DFT results

Calculations on rhombohedral PtPd2Te6 (platinum palladium telluride) (R-3) with HSE06 yield a calculated band gap of 0.00 eV.